According to r2SCAN, monoclinic La$_{2}$MnTiS$_{6}$ (space group P2$_{1}$/c, monoclinic) has a quadrupole coupling size (Mn) of 19.3 MHz, a highest NQR line (Mn) of 5.40 MHz, a field gradient Vzz (Ti) of 2.05 ×10²¹ V/m², a field gradient's asymmetry (Ti) of 0.21, a quadrupole coupling size (Ti) of 12.3 MHz and a highest NQR line (Ti) of 2.62 MHz.
At the r2SCAN level, monoclinic HfZrTiPd$_{4}$As$_{4}$ (space group Pm, monoclinic) shows a quadrupole coupling size (Zr) of 12.9 MHz, a highest NQR line (Zr) of 3.87 MHz, a field gradient Vzz (Ti) of 2.69 ×10²¹ V/m², a field gradient's asymmetry (Ti) of 0.79, a quadrupole coupling size (Ti) of 16.1 MHz and a highest NQR line (Ti) of 3.21 MHz.
At the r2SCAN level, hexagonal Sc$_{3}$Ru$_{3}$SiAs$_{2}$ (space group P-62m, hexagonal) shows a quadrupole coupling size (Ru) of 21.9 MHz, a highest NQR line (Ru) of 6.44 MHz, a field gradient Vzz (Si) of -1.55 ×10²¹ V/m², a field gradient's asymmetry (Si) of 0.00, a field gradient Vzz (As) of -9.30 ×10²¹ V/m² and a field gradient's asymmetry (As) of 0.00.
At the r2SCAN level, orthorhombic NbRuP (space group Pnma, orthorhombic) shows a quadrupole coupling size (Ru) of 20.4 MHz, a highest NQR line (Ru) of 5.95 MHz, a field gradient Vzz (P) of -0.89 ×10²¹ V/m² and a field gradient's asymmetry (P) of 0.99.
At the r2SCAN level, monoclinic CaGa$_{2}$TeO$_{6}$ (space group C2/c, monoclinic) shows a quadrupole coupling size (Ga) of 26.8 MHz, a highest NQR line (Ga) of 14.5 MHz, a field gradient Vzz (Te) of -38.3 ×10²¹ V/m² and a field gradient's asymmetry (Te) of 0.54.
According to r2SCAN, Ca2NiPt3Sb4 (space group P-4m2) has a quadrupole coupling size (Ni) of 2.41 MHz and a highest NQR line (Ni) of 1.20 MHz.
According to r2SCAN, orthorhombic ScCoSi (space group Pnma, orthorhombic) has a quadrupole coupling size (Co) of 53.0 MHz, a highest NQR line (Co) of 10.7 MHz, a field gradient Vzz (Si) of 2.24 ×10²¹ V/m² and a field gradient's asymmetry (Si) of 0.55.
At the r2SCAN+U level, monoclinic Cs$_{2}$BaV$_{3}$F$_{12}$ (space group C2/m, monoclinic) shows a quadrupole coupling size (Ba) of 74.9 MHz and a highest NQR line (Ba) of 39.6 MHz.
According to r2SCAN+rVV10, orthorhombic Na$_{3}$AlSb$_{2}$ (space group Ibam, orthorhombic) has a quadrupole coupling size (Sb) of 197 MHz and a highest NQR line (Sb) of 59.1 MHz.
At the r2SCAN level, orthorhombic VCrC (space group Fdd2, orthorhombic) shows a quadrupole coupling size (Cr) of 12.8 MHz, a highest NQR line (Cr) of 7.32 MHz, a field gradient Vzz (C) of -0.57 ×10²¹ V/m² and a field gradient's asymmetry (C) of 0.58.
According to r2SCAN+rVV10, rhombohedral RbDyS$_{2}$ (space group R-3m, rhombohedral) has a quadrupole coupling size (S) of 0.172 MHz and a highest NQR line (S) of 0.086 MHz.
According to r2SCAN, monoclinic ScMgZn$_{11}$ (space group C2/m, monoclinic) has a quadrupole coupling size (Mg) of 3.77 MHz and a highest NQR line (Mg) of 1.06 MHz.
According to r2SCAN, tetragonal MgZrPd$_{2}$Sb$_{2}$ (space group I-42d, tetragonal) has a quadrupole coupling size (Zr) of 0.445 MHz, a highest NQR line (Zr) of 0.133 MHz, a field gradient Vzz (Sb) of -7.88 ×10²¹ V/m², a field gradient's asymmetry (Sb) of 0.78, a quadrupole coupling size (Sb) of 104 MHz and a highest NQR line (Sb) of 28.4 MHz.
At the r2SCAN level, monoclinic CuNbO$_{3}$ (space group P2$_{1}$/c, monoclinic) shows a quadrupole coupling size (Nb) of 38.9 MHz and a highest NQR line (Nb) of 6.08 MHz.
According to r2SCAN, triclinic CuNiSe$_{2}$ (space group P-1, triclinic) has a quadrupole coupling size (Ni) of 10.9 MHz and a highest NQR line (Ni) of 6.23 MHz.
At the r2SCAN+rVV10 level, trigonal CsCaYCl$_{6}$ (space group P312, trigonal) shows a quadrupole coupling size (Cl) of 5.46 MHz and a highest NQR line (Cl) of 3.12 MHz.
According to r2SCAN+rVV10, orthorhombic EuIBr (space group Pnma, orthorhombic) has a quadrupole coupling size (I) of 147 MHz, a highest NQR line (I) of 44.1 MHz, a field gradient Vzz (Br) of 5.22 ×10²¹ V/m², a field gradient's asymmetry (Br) of 0.24, a quadrupole coupling size (Br) of 39.0 MHz and a highest NQR line (Br) of 19.7 MHz.
According to r2SCAN, monoclinic YAgGe$_{2}$S$_{6}$ (space group C2/c, monoclinic) has a quadrupole coupling size (Ge) of 14.5 MHz and a highest NQR line (Ge) of 2.38 MHz.
According to r2SCAN+rVV10, orthorhombic MgIn$_{4}$Bi$_{2}$ (space group Cmmm, orthorhombic) has a quadrupole coupling size (Bi) of 432 MHz and a highest NQR line (Bi) of 71.9 MHz.
According to r2SCAN+U, K2PuNb3O12 (space group R-3m) has a quadrupole coupling size (Nb) of 99.3 MHz and a highest NQR line (Nb) of 16.5 MHz.
According to r2SCAN+U, LaMoO4 (space group C2/c) has a quadrupole coupling size (Mo) of 2.17 MHz and a highest NQR line (Mo) of 0.634 MHz.
At the r2SCAN level, Zr2NbRu5Si2 (space group P4/mbm) shows a quadrupole coupling size (Nb) of 2.48 MHz, a highest NQR line (Nb) of 0.414 MHz, a field gradient Vzz (Si) of -0.88 ×10²¹ V/m² and a field gradient's asymmetry (Si) of 0.23.
According to r2SCAN, tetragonal HfCoNi$_{2}$ (space group P4/mmm, tetragonal) has a quadrupole coupling size (Co) of 7.24 MHz, a highest NQR line (Co) of 1.55 MHz, a field gradient Vzz (Ni) of 1.53 ×10²¹ V/m², a field gradient's asymmetry (Ni) of 0.80, a quadrupole coupling size (Ni) of 6.01 MHz and a highest NQR line (Ni) of 3.31 MHz.
At the r2SCAN level, BaCa2Zn2Ge2 (space group R-3m) shows a quadrupole coupling size (Ca) of 1.62 MHz, a highest NQR line (Ca) of 0.348 MHz, a field gradient Vzz (Zn) of 3.73 ×10²¹ V/m², a field gradient's asymmetry (Zn) of 0.00, a quadrupole coupling size (Zn) of 11.0 MHz and a highest NQR line (Zn) of 3.30 MHz.
At the r2SCAN level, AgCu2TaS4 (space group I-42m) shows a quadrupole coupling size (S) of 2.50 MHz and a highest NQR line (S) of 1.32 MHz.
According to r2SCAN+rVV10, tetragonal HgInGaSe$_{4}$ (space group I-4, tetragonal) has a quadrupole coupling size (Ga) of 5.66 MHz, a highest NQR line (Ga) of 2.83 MHz, a field gradient Vzz (Se) of -14.6 ×10²¹ V/m² and a field gradient's asymmetry (Se) of 0.50.
According to r2SCAN, tetragonal La$_{2}$Pt$_{4}$Ga$_{3}$Ge (space group P-4m2, tetragonal) has a quadrupole coupling size (Ge) of 23.5 MHz and a highest NQR line (Ge) of 3.92 MHz.
At the r2SCAN level, tetragonal SrMg$_{2}$In$_{9}$ (space group P4/mmm, tetragonal) shows a quadrupole coupling size (Mg) of 0.386 MHz and a highest NQR line (Mg) of 0.116 MHz.
At the r2SCAN level, tetragonal ordered In$_{0.8}$Ga$_{0.2}$ (space group P4/nbm, tetragonal) shows a quadrupole coupling size (Ga) of 3.61 MHz and a highest NQR line (Ga) of 1.80 MHz.
According to r2SCAN+U+rVV10, CsIn2VCl6 (space group P21/c) has a quadrupole coupling size (In) of 64.2 MHz, a highest NQR line (In) of 10.4 MHz, a field gradient Vzz (V) of -7.03 ×10²¹ V/m², a field gradient's asymmetry (V) of 0.60, a quadrupole coupling size (V) of 8.84 MHz and a highest NQR line (V) of 1.82 MHz.
According to r2SCAN+rVV10, rhombohedral ThHTeI (space group R3m, rhombohedral) has a quadrupole coupling size (H) of 0.028 MHz, a highest NQR line (H) of 0.021 MHz, a field gradient Vzz (Te) of 4.16 ×10²¹ V/m², a field gradient's asymmetry (Te) of 0.00, a field gradient Vzz (I) of 5.85 ×10²¹ V/m² and a field gradient's asymmetry (I) of 0.00.
According to r2SCAN, orthorhombic CuMnSbS$_{4}$ (space group Imma, orthorhombic) has a quadrupole coupling size (Mn) of 3.96 MHz, a highest NQR line (Mn) of 1.12 MHz, a field gradient Vzz (Sb) of 2.30 ×10²¹ V/m², a field gradient's asymmetry (Sb) of 0.40, a quadrupole coupling size (Sb) of 30.2 MHz and a highest NQR line (Sb) of 8.80 MHz.